DFT results

Task: estimate the DFT-PBE result for Te2As2S (C2/m).
Answer: V/N 29.1 Å^3/atom

Q: What does r2SCAN+D3(BJ) give for the (11-20) surface of BeSiP2 (R3m) (d_slab = 7.2 Å)?
A: The conduction band minimum below the vacuum level is 5.01 eV.